Simulation summary

Calculations on titanium nitride [P6₃/mmc] with MS2 (remark: doubtful: it includes the strain energy of another functional's geometry) yield a total energy with respect to the WC structure type of -107.5 meV atom⁻¹.